TaSi2 (P6222), W on Si's site
functional: r2SCAN
remark: not checked against measurements
solution energy of W relative to bulk W and bulk Si: 2.64 eV

TiSi2 (Fddd), interstitial Cl, most stable site, Cl takes a site of Si and pushes that atom out, Cl next to 5 Ti and 10 Si, host Si displaced off the lattice sites, Cl taken from Cl2 gas
functional: PBEsol on rescaled r2SCAN geometries
remark: not checked against measurements
solution energy E_sol excluding zero-point energy: 3.53 eV
E_sol incl. r2SCAN ZPE: 3.55 eV